DFT results

## tetragonal Y5GaAl2 in I4/mcm
r²SCAN results
site moments (Ga): 0.04 μB

## trigonal SrCa2 in P-3m1
r²SCAN results
mean Bader basin volume (Sr): 40.3 Å³
mean Bader basin volume (Ca): 50.9 Å³

## W2Si in Fddd
r²SCAN results
remark: metallic, and in good metals electrons carry most of the heat
bulk over shear modulus: 1.85
longitudinal sound speed: 5.82 km/s
transverse sound speed: 3.26 km/s
mean sound speed: 3.63 km/s
Debye temperature: 444 K
minimum lattice thermal conductivity: 1.2 W/(m K)

## orthorhombic Sc6NiPt5 in Cmmm
r²SCAN results
nearest neighbours (Sc–Pt): 2.76 Å
nearest neighbours (Sc–Ni): 2.80 Å

## triclinic AgCoO3 in P-1
r2SCAN+U shifted to the HSE06 gap results
theoretical onset above band gap: 0.00 eV
onset of direct absorption at 10 per μm: 1.37 eV
direct absorption at 589 nm: 56 per μm
efficiency of an ideal solar cell 0.5 μm thick by direct absorption: 32.5 %

## beta-Li3N
r²SCAN results
formation energy: -0.44 eV per atom
lab value: Li3N (P6/mmm): formation enthalpy -164 kJ/mol

## Zr2Co3Ga in P63/mmc
r²SCAN results
mean Bader basin volume (Zr): 14.2 Å³
mean Bader basin volume (Co): 14.5 Å³
mean Bader basin volume (Ga): 16.1 Å³

## triclinic ZnCoGe2O6 in P-1
r2SCAN+U results
mean spins with what they induce (Co): 3 μB